Relaxed structures from a DFT study of N on O's site near the interface of amorphous HfO2 on amorphous InGaZn4O7

They can include metastable forms and reference structures, such as a clean host or a free molecule. Learned potentials proposed many of the starting structures, and made any amorphous part.

A periodic cell (Ga11Hf40In11O157Zn44), relaxed in r2SCAN:
263
Lattice="11 0 0 0 11 0 0 0 26.5684" pbc="T T T"
O 4.926 8.531 0.098
Zn 9.977 0.947 0.359
O 3.103 6.506 0.547
O 10.894 7.121 0.507
In 1.566 2.564 0.874
Zn 7.507 6.664 1.03
O 2.241 9.767 0.992
O 6.189 5.338 1.154
O 9.296 9.483 1.174
Zn 4.86 2.033 1.323
O 5.176 0.103 1.369
O 1.483 4.552 1.437
Zn 3.436 8.335 1.509
O 10.749 2.048 1.877
O 9.322 10.756 1.882
In 7.198 0.175 2.015
Zn 4.355 5.597 2.011
Zn 3.31 10.883 2.212
Zn 10.043 7.806 2.279
O 7.566 2.166 2.387
O 4.836 3.572 2.401
O 2.625 1.721 2.456
O 8.937 4.482 2.544
Zn 6.808 4.075 2.613
O 8.079 7.337 2.723
Ga 9.285 2.725 2.817
O 4.462 7.488 2.869
Zn 1.274 5.153 3.236
Zn 6.161 8.048 3.49
Zn 0.864 1.782 3.624
O 10.948 6.528 3.593
O 3.217 5.383 3.681
O 6.925 9.859 3.708
O 10.199 9.094 3.941
In 3.544 3.206 3.975
O 3.877 10.487 4.003
In 8.858 5.777 4.169
O 9.869 1.921 4.441
O 1.465 3.496 4.373
O 2.165 8.302 4.449
Zn 5.61 0.13 4.495
O 6.934 4.856 4.493
Zn 10.109 10.963 4.549
Ga 3.535 6.943 4.647
Ga 0.387 7.91 4.765
Zn 8.323 8.952 4.841
O 1.165 0.254 5.044
O 5.019 2.039 4.985
Ga 2.632 9.973 5.189
O 5.187 7.465 5.429
Zn 6.381 3.33 5.475
O 8.2 7.216 5.675
Zn 0.989 4.707 5.915
O 9.985 4.994 5.852
Zn 9.553 3.079 6.106
O 8.923 10.421 6.075
O 2.4 6.101 6.239
Zn 6.472 6.087 6.157
O 5.973 10.83 6.44
Ga 1.131 1.35 6.595
O 0.093 7.91 6.567
O 7.755 2.422 6.72
Zn 5.325 8.946 6.745
Zn 4.652 1.348 6.775
Ga 7.677 0.516 6.917
O 0.441 3.015 6.917
O 5.323 4.502 6.852
O 3.265 9.367 6.851
O 2.817 1.014 7.266
In 9.447 6.572 7.349
Zn 10.294 9.589 7.386
Zn 3.661 5.23 7.509
Zn 1.976 7.648 7.576
O 0.015 0.381 7.698
O 7.617 5.507 7.919
O 6.329 8.276 8.293
In 6.582 3.632 8.415
Ga 2.681 10.443 8.428
O 5.185 2.019 8.518
O 7.711 0.27 8.727
Zn 0.628 3.872 8.722
O 10.684 5.562 8.743
O 9.397 8.406 8.71
O 3.445 6.888 8.826
O 1.386 9.144 8.778
O 2.591 4.12 8.861
Zn 3.314 2.365 9.258
Ga 0.266 0.938 9.446
Zn 4.633 8.322 9.4
O 4.224 10.231 9.542
Zn 5.792 0.515 9.572
In 6.742 6.417 9.598
O 2.085 0.788 9.774
In 7.7 9.325 9.758
O 10.745 2.607 9.903
O 5.326 4.876 10.015
In 10.907 8.921 10.289
Zn 8.315 1.381 10.394
O 7.39 3.125 10.418
In 3.265 5.485 10.439
O 10.134 10.889 10.396
Ga 10.311 5.886 10.489
O 6.078 8.019 10.815
O 8.447 6.112 10.889
O 6.956 0.001 11.092
O 4.049 2.124 11.096
O 0.581 7.104 11.057
Zn 5.588 3.359 11.35
In 3.412 0.016 11.48
O 8.941 8.862 11.495
Zn 8.439 4.258 11.653
O 10.44 4.566 11.802
Zn 10.847 2.642 11.858
O 1.668 9.843 11.92
O 3.754 6.874 12.142
Zn 2.122 7.972 12.06
O 2.283 4.589 12.152
Zn 9.346 10.644 12.206
O 9.135 1.642 12.295
Zn 2.773 2.682 12.513
Zn 8.284 7.368 12.513
Ga 5.204 7.986 12.475
O 4.731 9.764 12.609
Zn 6.405 10.797 12.924
Zn 0.654 5.512 13.062
O 1.023 1.839 13.223
O 5.194 4.012 13.179
O 3.77 1.006 13.502
Zn 3.596 5.23 13.525
O 6.506 7.077 13.455
Zn 1.061 10.841 13.543
O 8.238 4.152 13.63
O 1.389 7.287 13.727
O 6.608 1.611 13.812
Ga 8.317 2.306 13.836
O 9.532 6.727 13.892
O 10.212 10.061 13.859
Zn 6.513 5.112 14.008
Zn 10.719 8.203 14.243
O 7.142 9.629 14.331
O 3.04 3.278 14.548
Zn 4.077 10.364 14.634
Hf 4.891 2.27 14.681
O 0.044 4.393 14.732
O 4.48 8.399 14.872
O 2.093 10.036 15.044
Hf 1.199 2.822 15.115
O 9.335 1.56 15.182
Hf 9.32 5.322 15.33
O 3.155 5.944 15.325
Hf 2.535 7.871 15.363
Hf 8.746 10.394 15.351
Hf 6.499 7.906 15.514
O 7.305 5.966 15.653
O 5.29 3.856 15.983
O 4.812 0.763 16.083
O 0.612 7.98 16.11
O 8.471 8.41 16.108
O 0.861 1.319 16.343
O 8.292 3.831 16.295
O 7.575 0.495 16.59
O 10.261 10.086 16.612
O 1.99 3.545 16.924
Hf 3.578 4.788 16.919
O 5.33 6.521 17.005
Hf 1.296 10.383 17.011
O 5.899 9.08 17.089
Hf 8.833 2.088 17.189
O 9.832 6.065 17.165
O 2.821 8.78 17.246
Hf 6.676 4.727 17.371
Hf 10.07 8.085 17.379
Hf 5.868 0.05 17.688
O 10.331 3.526 18.097
Hf 4.425 7.92 18.178
O 7.299 2.817 18.31
O 3.006 6.165 18.298
O 10.151 1.044 18.378
Hf 1.022 2.273 18.399
O 2.056 0.555 18.461
O 4.936 4.249 18.459
O 0.287 9.38 18.658
O 7.734 5.842 18.81
O 8.761 8.641 18.899
O 7.487 0.179 19.046
O 4.64 9.873 18.986
O 5.124 1.46 19.219
Hf 9.646 5.098 19.179
O 2.312 3.68 19.411
O 0.39 6.812 19.4
Hf 9.392 10.577 19.549
O 5.672 7.394 19.751
Hf 4.241 3.202 20.018
Hf 1.945 5.613 20.023
Hf 7.218 1.935 20.241
Hf 7.698 7.569 20.18
Hf 1.155 8.707 20.324
O 8.629 3.637 20.389
O 0.595 2.023 20.499
O 2.882 7.56 20.489
Hf 4.351 10.914 20.61
O 10.946 4.626 20.764
O 8.971 1.071 20.858
O 9.093 6.425 20.956
O 10.977 10.356 21.04
O 5.941 3.335 21.104
O 2.44 10.168 21.078
O 3.402 1.646 21.229
O 3.69 5.023 21.169
O 8.46 9.504 21.295
O 6.17 0.477 21.402
Hf 9.98 2.699 21.537
Hf 4.764 7.32 21.58
Hf 1.589 0.868 21.808
O 4.798 9.364 21.894
O 6.8 7.963 22.057
O 0.25 8.055 22.061
O 1.468 5.862 22.278
Hf 10.31 5.795 22.421
O 5.963 5.851 22.47
Hf 6.702 9.988 22.614
O 7.937 2.468 22.716
Hf 9.926 9.895 22.744
Hf 6.63 4.033 22.913
O 10.823 1.143 22.957
O 1.976 3.077 23.02
Hf 3.059 4.713 23.095
O 10.402 3.841 23.218
O 3.658 7.037 23.255
O 8.416 5.444 23.475
Hf 1.618 7.561 23.542
O 4.712 3.53 23.56
O 8.982 8.2 23.64
O 8.355 10.837 23.599
O 2.236 0.632 23.826
Hf 7.177 7.058 23.943
O 5.765 0.587 24.133
O 0.054 6.592 24.43
O 6.19 8.905 24.398
O 0.312 9.359 24.36
Hf 3.903 1.865 24.546
Hf 0.581 2.425 24.482
Hf 7.696 1.464 24.622
O 2.451 5.731 24.812
O 7.268 3.524 24.934
Zn 9.199 4.114 24.92
O 2.647 8.538 24.994
O 5.725 6.037 25.055
O 9.517 1.968 25.301
Hf 9.924 7.995 25.45
O 2.407 2.861 25.523
Hf 4.108 7.131 25.458
Hf 1.892 10.339 25.628
O 3.74 0.141 25.738
O 0.034 4.089 25.74
O 8.172 7.154 25.878
Hf 5.567 10.302 25.885
O 0.781 0.982 26.096
O 5.012 2.566 26.08
Zn 5.918 4.29 26.132
O 7.313 0.252 26.322
Hf 1.143 5.658 26.429
O 9.974 9.791 26.503

A periodic cell (Ga22Hf80In22NO313Zn88, charge +5), relaxed in HSE06:
526
Lattice="11 11 0 -11 11 0 0 0 26.5684" pbc="T T T"
O -6.464 8.525 0.067
O 4.739 8.636 0.139
O -1.144 20.761 0.126
Zn -1.04 1.141 0.354
O -0.03 18.1 0.437
O 3.058 6.539 0.58
O 0.025 7.087 0.551
O 3.05 17.375 0.604
In 1.585 2.583 0.8
O -4.107 8.948 0.861
O -1.216 9.456 0.903
In 1.43 13.448 0.894
Zn -3.581 7.061 1.099
O -8.952 9.866 1.052
Zn 0.232 10.714 1.062
Zn -3.499 17.671 1.05
O -4.719 5.504 1.268
Zn -5.092 12.708 1.328
O -4.868 16.38 1.277
O 1.508 4.531 1.381
Zn -7.946 8.283 1.397
Zn 3.058 8.378 1.403
O 5.099 11.214 1.416
Zn 4.681 13.158 1.408
N -1.236 20.604 1.351
O 1.957 9.911 1.482
O -5.785 10.891 1.497
O 1.287 15.43 1.516
In -2.938 10.493 1.574
O -0.29 2.017 1.93
In 7.111 11.167 1.912
Zn 4.405 5.928 1.98
O 9.439 10.628 1.951
Zn 4.462 16.758 1.996
Zn -7.659 10.998 2.071
O -0.089 12.533 2.091
Zn -0.788 7.872 2.195
Zn -0.764 18.629 2.214
Zn 3.326 10.936 2.313
O -3.144 12.42 2.253
Zn -5.348 9.107 2.449
O -8.443 12.765 2.435
O 2.786 12.863 2.449
O -5.664 14.086 2.532
O 5.001 14.663 2.529
O -2.584 18.148 2.643
Zn -4.107 4.234 2.683
O -2.092 4.301 2.696
O -2.151 15.096 2.721
Zn -4.147 15.193 2.718
O -2.559 7.312 2.801
O -6.639 7.737 2.786
O 7.566 12.908 2.799
Ga -1.691 13.344 2.794
O 4.148 7.67 2.903
Ga -1.728 2.57 2.98
Zn 1.424 5.152 3.161
Zn 1.413 16.172 3.257
Zn 0.927 1.843 3.635
O 3.447 5.311 3.605
O 6.901 9.944 3.649
O -3.935 9.978 3.562
O 0.119 6.512 3.67
In -7.313 14.136 3.708
O 3.32 16.525 3.725
O 0.062 17.493 3.677
Zn 5.388 8.748 3.765
Zn 0.977 12.82 3.763
O -7.054 10.546 3.939
O -0.736 9.186 3.959
In 3.637 14.368 3.988
O -0.734 20.109 4.039
O 4.058 10.415 4.1
In -2.031 5.772 4.164
In -2.097 16.702 4.154
O 1.662 3.512 4.367
Zn -2.79 8.699 4.44
Zn -5.264 11.218 4.356
Zn 5.721 11.368 4.546
O -1.054 12.867 4.529
O 1.629 14.516 4.478
Ga 3.714 18.187 4.481
O -0.981 1.88 4.564
O -3.984 4.879 4.602
O 2.162 8.348 4.629
O -4.045 15.899 4.584
O 2.2 19.351 4.583
Ga 3.453 6.889 4.686
Zn 8.342 8.886 4.688
Zn -0.909 10.944 4.736
Zn 10.224 10.928 4.749
Ga 0.377 7.95 4.805
Ga 0.427 18.901 4.842
O -6.043 13.081 5.045
O -9.726 11.323 5.082
O 1.328 11.324 5.108
O 4.976 13.14 5.069
Ga -8.268 10.057 5.167
Ga 2.7 9.998 5.255
O 5.068 7.588 5.471
Zn -4.714 14.388 5.529
Zn 6.415 14.379 5.56
O -2.813 18.211 5.649
O -2.753 7.211 5.691
O -5.966 7.421 5.704
Zn 1.015 4.677 5.851
O -0.983 4.981 5.866
O -1.076 15.952 5.862
Zn 0.908 15.668 6.001
Zn -4.521 6.15 6.098
O -2.131 10.433 6.133
O 8.854 10.391 6.075
Zn -1.495 14.043 6.125
Zn -4.554 17.187 6.08
Zn -1.425 3.084 6.177
O 2.42 6.065 6.182
O -5.009 10.878 6.348
O 5.978 10.882 6.445
O 2.169 17.005 6.49
Ga 1.165 1.385 6.632
O 0.092 7.919 6.619
O 0.001 18.899 6.61
Ga 1.17 12.345 6.686
O -3.294 13.447 6.735
O 7.777 13.412 6.736
Zn -5.655 9.019 6.768
Zn -6.369 12.291 6.776
O 0.474 3.041 6.935
Zn 5.248 8.992 6.924
O -7.645 9.628 6.856
Ga -3.356 11.534 6.938
Zn 4.661 12.369 6.851
O 5.3 15.505 6.901
O -5.667 15.61 6.889
O 3.263 9.492 6.954
Ga 7.681 11.513 6.97
O 0.389 13.962 6.961
In -1.567 6.57 7.343
In -1.612 17.568 7.343
Zn -0.858 9.569 7.366
O 2.843 12.127 7.42
O -8.191 12.184 7.416
Zn -0.792 20.577 7.406
Zn 3.651 5.274 7.546
Zn 3.641 16.287 7.511
Zn 1.951 7.681 7.624
O 0.023 0.368 7.672
O 0.124 11.261 7.732
Zn 1.795 18.494 7.74
O -3.411 5.538 7.978
O -3.408 16.558 8.009
O 6.229 8.316 8.43
O -4.683 8.357 8.362
Ga -8.341 10.461 8.447
In -4.455 14.707 8.441
Ga 2.642 10.473 8.545
O -5.799 13.076 8.493
In 6.524 14.708 8.478
O 5.241 13.042 8.562
Zn 0.619 3.908 8.744
O -1.671 8.395 8.734
O -3.347 11.292 8.745
O -0.327 16.596 8.72
O -1.661 19.409 8.745
O -0.352 5.583 8.753
O 3.434 6.886 8.78
O 7.7 11.255 8.761
Zn 0.622 14.894 8.757
O 1.382 20.129 8.77
O 2.58 4.172 8.936
O 1.448 9.102 8.928
O 2.585 15.137 8.948
O 3.446 17.91 8.915
Zn -7.723 13.364 9.215
Zn 3.299 13.365 9.264
Ga 0.245 0.934 9.428
Zn -6.382 8.36 9.461
Ga 0.224 11.927 9.463
In -4.246 6.484 9.624
O -6.809 10.265 9.573
Zn -5.268 11.576 9.581
In -4.284 17.5 9.645
Zn 4.522 8.312 9.719
O 4.18 10.259 9.654
Zn 5.739 11.536 9.665
In -3.351 9.383 9.808
In 7.686 9.35 9.837
O -8.962 11.755 9.816
O 2.028 11.815 9.847
O -0.336 13.595 9.836
O -0.268 2.601 9.869
O 5.359 15.919 10.033
O -5.68 15.951 10.055
In -0.172 8.933 10.258
In -0.097 19.958 10.299
O -0.935 10.878 10.363
O 10.121 10.899 10.384
Zn -2.767 12.39 10.437
Zn 8.287 12.387 10.412
O 7.383 14.147 10.41
O -3.671 14.158 10.411
In 3.275 5.556 10.461
Ga -0.735 5.92 10.493
In 3.305 16.499 10.47
Ga -0.719 16.94 10.46
O -2.576 6.117 10.903
O -4.939 8.003 10.857
O 6.217 8.069 10.942
O -2.564 17.13 10.867
O 0.559 18.143 11.005
O 0.472 7.164 11.076
O -4.135 11.026 11.088
O 6.958 11.02 11.107
O -6.983 13.13 11.056
O 4.079 13.117 11.07
Zn -5.466 14.379 11.371
Zn 5.593 14.359 11.373
O -2.118 8.888 11.486
In -7.624 11.005 11.505
O -2.012 19.877 11.499
O 3.725 7.353 11.576
In 3.316 11.05 11.571
Zn -2.571 15.288 11.63
Zn -2.555 4.271 11.658
O -0.532 4.561 11.744
O -0.568 15.591 11.72
Zn -0.2 2.619 11.834
Zn -0.222 13.664 11.792
O -9.356 9.818 11.9
O 1.566 9.954 11.993
Zn 2.006 8.093 12.074
O 2.292 15.635 12.101
O 3.73 17.896 12.103
Zn 2.078 18.953 12.106
O 2.406 4.697 12.18
Zn -1.582 10.645 12.228
Zn 9.385 10.651 12.231
O -1.917 12.629 12.276
O 9.1 12.639 12.288
Zn -8.244 13.671 12.481
Zn 2.77 13.732 12.454
Zn -2.735 18.396 12.515
Zn -2.731 7.406 12.564
Ga -5.826 7.971 12.553
Ga 5.154 8.049 12.599
O -6.305 9.737 12.561
O 4.741 9.86 12.625
Zn -4.658 10.796 12.94
Zn 6.418 10.83 12.95
O 1.028 12.926 13.03
O 1.012 1.811 13.138
Zn 0.605 5.507 13.069
Zn 0.566 16.496 13.081
O -5.848 15.005 13.2
O 5.158 15.041 13.15
O 6.502 7.019 13.408
O -4.501 7.05 13.461
O -7.227 11.949 13.46
O 3.689 12.047 13.48
O -2.799 4.138 13.584
Zn -9.937 10.807 13.559
O -2.801 15.119 13.564
Zn 3.53 16.214 13.569
O 1.448 7.199 13.692
Zn 1.017 10.95 13.723
O 1.375 18.228 13.742
Zn 3.508 4.981 13.81
O -4.449 12.617 13.806
O 6.572 12.649 13.77
Ga -2.731 13.288 13.839
O -1.439 6.704 13.866
O -0.816 10.016 13.869
Ga 8.293 13.307 13.857
O -1.471 17.679 13.869
O -0.774 21.03 13.862
Zn -4.514 5.09 14.029
Zn -4.492 16.088 13.981
Zn -0.24 8.172 14.254
O -3.88 9.608 14.297
O 7.206 9.588 14.258
Zn -0.299 19.154 14.307
O 2.961 3.149 14.47
O 3.005 14.309 14.493
O 4.508 8.203 14.614
Zn -6.956 10.315 14.648
Zn 4.075 10.344 14.601
O -0.017 4.346 14.67
Hf -6.157 13.225 14.728
Hf 4.844 13.278 14.656
O -0.031 15.331 14.666
O -6.543 8.33 14.781
O 2.198 9.824 14.92
O -8.922 9.964 15.024
Hf 1.178 13.764 15.018
Hf 1.112 2.764 15.095
O -1.733 12.522 15.169
O 9.339 12.549 15.156
Hf -1.71 5.314 15.341
Hf -1.702 16.288 15.349
Hf 2.568 7.782 15.353
Hf -2.297 10.351 15.359
Hf 8.766 10.354 15.363
O 3.13 16.881 15.371
Hf 2.526 18.805 15.409
O 3.088 5.825 15.482
Hf 6.534 7.859 15.467
O -3.719 5.938 15.642
Hf -4.537 7.872 15.555
O -3.711 16.919 15.618
O 0.942 11.947 15.665
O 4.812 11.729 15.996
O -5.853 14.813 16.036
O 5.218 14.837 15.968
O 0.63 7.981 16.076
O -2.567 8.376 16.108
O -6.244 11.709 16.074
O 0.604 18.91 16.128
O -2.512 19.36 16.086
O -2.749 3.805 16.248
O -2.775 14.785 16.238
O 0.83 1.249 16.29
O 7.583 11.482 16.546
O -0.772 10.033 16.599
O -3.482 11.46 16.577
O -0.732 21.021 16.605
O 1.911 3.494 16.854
O 5.869 9.104 16.927
Hf 1.294 10.302 16.858
O 1.89 14.366 16.856
O -5.654 6.542 17.028
O 5.356 6.53 16.985
Hf -9.701 10.356 17.011
Hf 3.476 15.66 16.959
O -1.154 6.05 17.132
O -5.166 9.077 17.078
Hf 3.456 4.759 17.185
O 2.896 8.74 17.161
O -8.165 8.77 17.23
Hf -2.241 13.056 17.185
Hf 8.807 13.095 17.194
O -1.197 17.029 17.173
Hf -4.381 15.694 17.342
Hf -4.365 4.724 17.382
Hf -0.927 8.07 17.381
Hf -0.92 19.048 17.426
Hf 5.88 11.068 17.631
Hf -5.169 11.029 17.709
O -0.719 14.488 18.018
O -0.711 3.508 18.076
Hf 4.495 7.939 18.127
O 1.968 11.679 18.1
Hf -6.598 7.891 18.233
O 2.961 17.146 18.226
O -0.86 1.027 18.347
O -0.855 12.023 18.308
O -3.731 13.83 18.306
O 7.274 13.818 18.293
Hf 0.983 2.253 18.383
O -8.957 11.562 18.42
O 4.885 15.209 18.44
O 3.04 6.267 18.464
Hf 0.942 13.293 18.501
O -6.054 15.26 18.517
O 0.34 9.339 18.596
O 0.28 20.401 18.653
O -3.268 5.804 18.762
O -3.321 16.822 18.793
O -2.208 8.627 18.903
O 4.763 9.864 18.919
O -2.268 19.631 18.899
O -6.365 9.862 19.017
O -3.527 11.191 19.03
O 7.488 11.215 19.009
Hf -1.385 5.1 19.182
O -5.88 12.454 19.243
O 5.118 12.456 19.197
Hf -1.438 16.016 19.17
O 2.357 3.762 19.263
O 2.306 14.71 19.321
O 0.364 6.778 19.39
O 0.408 17.902 19.404
Hf -1.629 10.561 19.54
Hf 9.376 10.583 19.543
O -5.296 7.403 19.784
O 5.61 7.383 19.789
Hf 4.196 14.182 20.04
Hf 1.928 16.652 19.983
Hf -6.77 14.196 20.067
Hf 1.867 5.597 20.164
Hf 7.206 12.935 20.24
Hf -3.337 18.532 20.166
Hf -3.288 7.623 20.25
Hf 1.065 8.679 20.33
Hf -3.801 12.92 20.269
Hf 1.158 19.743 20.317
O -2.372 3.611 20.382
O -2.346 14.576 20.353
O 2.929 18.599 20.384
O 0.603 2.038 20.474
O 2.429 10.205 20.548
Hf 4.376 10.915 20.53
O 0.63 12.923 20.508
Hf -6.648 10.917 20.637
O -0.033 15.606 20.667
O -0.065 4.64 20.788
O 2.691 7.488 20.845
O -2.037 12.047 20.833
O -1.961 6.367 20.935
O 8.964 12.079 20.858
O -1.932 17.376 20.913
O -0.1 10.259 21.022
O -0.053 21.382 21.014
O -8.566 10.196 21.11
O 5.916 14.34 21.098
O -5.062 14.36 21.101
O 3.654 16.028 21.102
O 3.342 12.593 21.178
O -7.617 12.657 21.204
O 3.616 4.925 21.272
O -2.592 9.464 21.287
O 8.412 9.491 21.287
O -4.835 11.47 21.434
O 6.176 11.478 21.421
Hf -1.01 2.718 21.531
Hf -1 13.624 21.536
Hf 4.71 7.287 21.634
Hf -6.232 7.359 21.596
O 4.787 9.365 21.818
Hf 1.583 11.624 21.774
Hf -9.412 11.9 21.837
O -6.203 9.372 21.924
O -4.213 7.92 22.123
O 0.035 7.886 22.063
O 6.767 7.891 22.065
O 0.218 19.155 22.064
O 1.441 16.952 22.197
O 1.441 5.778 22.395
Hf -0.687 16.741 22.356
Hf -0.739 5.862 22.47
O -5.198 5.845 22.57
O 5.828 5.832 22.636
Hf 6.695 9.924 22.559
Hf 9.9 9.931 22.724
Hf -4.31 9.973 22.666
O -3.086 13.485 22.667
O 7.896 13.466 22.727
Hf -1.049 9.774 22.836
O 1.792 2.973 22.895
O -0.128 12.134 22.911
Hf -4.423 14.993 22.949
Hf 6.591 15.064 22.903
O -0.211 1.101 22.965
O 1.592 9.696 23.004
O 1.902 14.363 23.123
O -0.64 14.867 23.134
Hf 3.107 15.814 23.059
O -0.655 3.831 23.245
Hf 2.951 4.506 23.171
O 3.573 18.118 23.245
O -2.656 5.426 23.406
O 3.704 7.301 23.388
Hf 1.677 7.646 23.398
O -2.652 16.461 23.48
Hf 1.538 18.578 23.516
O -2.643 10.805 23.566
O 8.284 10.833 23.585
O -6.334 14.405 23.594
O 4.684 14.541 23.587
O -2.046 8.161 23.749
O -2.115 19.249 23.672
O 2.284 12.001 23.76
O -8.737 11.597 23.869
Hf -3.88 18.038 23.991
Hf -3.809 7.045 24.056
O -5.221 11.527 24.208
O 5.726 11.749 24.283
O -0.035 17.573 24.345
O 6.107 8.954 24.401
O 0.178 20.399 24.41
Hf 0.546 2.406 24.466
O 0.101 6.706 24.508
O -4.818 8.848 24.462
Hf 7.667 12.501 24.528
Hf 0.569 13.464 24.458
Hf -3.183 12.446 24.619
Hf -6.907 12.744 24.749
Hf 3.922 13.003 24.715
O 2.599 5.64 24.83
O -0.206 9.655 24.778
Zn -1.849 15.084 24.848
O 2.392 16.758 24.803
Zn -1.827 4.162 24.91
O -3.812 14.505 24.944
O 7.24 14.555 24.944
Hf 1.798 10.407 24.967
O -1.416 13.083 25.077
O 2.434 19.482 25.068
O -5.336 6.076 25.151
O 5.7 6.107 25.23
O 2.29 8.429 25.233
O -1.538 1.981 25.306
O 2.418 2.839 25.431
Hf -7.01 7.095 25.433
Hf -1.081 18.962 25.371
Hf 4.041 7.192 25.459
Hf -9.075 10.369 25.593
O 0.041 4.064 25.73
Hf -1.083 8.049 25.654
O 3.638 11.089 25.67
O 2.344 13.92 25.673
O -0.03 15.108 25.724
O -2.735 6.934 25.88
Hf 5.48 10.321 25.869
O -7.211 11.039 25.854
O -2.843 18.201 25.924
Hf -5.321 10.121 26.037
O 0.751 0.987 26.129
O 0.826 11.852 26.079
O 4.981 13.755 26.238
Zn -5.145 15.298 26.18
Zn 6.018 15.423 26.219
Hf 1.173 5.665 26.321
O -3.664 11.38 26.31
O -5.944 13.52 26.292
O 7.309 11.159 26.411
Hf 1.139 16.544 26.431
